Computed values

At the transition-state theory on optB88-vdW//r²SCAN+rVV10 (no better than guessing on published processes) level, the initial uptake of tricarbonyl(trimethylenemethane)ruthenium after the inhibitor aniline (100 Pa; a layer with a one-molecule gap in each cell wherever it stays) on bare Ru(0001) versus methylated amorphous SiO2 (a model of SiOCH), with 2.8 Si-CH3 and 1.4 OH per nm² (precursor at 10 Pa) (remark: r2SCAN+rVV10 missed its lab check on sticking probabilities; first steps on ideal surfaces, not a film's selectivity; one patch of a glass that a learned potential made; the slab may have a lower form; this approach missed its lab check on selectivity; uptake on Ru(0001) may be too high; uptake on SiOCH is rough) shows a log10 of the uptake rate ratio of Ru(0001) to SiOCH at 150 °C of 8.2.